Na2ScO6I (R-3) by MACE-MPA-0 (machine-learned potential) -> bulk modulus B_0 100 GPa